Simulation summary

* SnCdTe₂ (R3̄m, no. 166): PBEsol cell parameter a 4.365 Å, c lattice constant 21.05 Å, density 6.976 g/cm^3, avg. NN distance r_NN 3.046 Å, minimum interatomic distance 3.022 Å
* Ga₂AlN₃ (P3m1, no. 156), substitutional O on the N site (next to 4 Ga), biaxially strained by +4.5% in the (0001) plane ({111} in cubic notation), substituted fraction 1/12: PBEsol cell parameter a 3.294 Å, c lattice constant 7.613 Å, ⟨d⟩ from the doped site to its 4 NNs 2.052 Å, ΔV_atom/V_atom 0.389 %
* CoCuGaAs (Pmn21): PBE cell parameter a 3.360 Å, b 5.759 Å, c lattice constant 5.892 Å
* Sc₅GaN₆ (C2/m, no. 12): PBEsol cell parameter a 16.21 Å, b 3.137 Å, c lattice constant 5.454 Å, density 4.790 g/cm^3, avg. NN distance r_NN 2.198 Å, lattice angle β of the conventional cell 108.9 degrees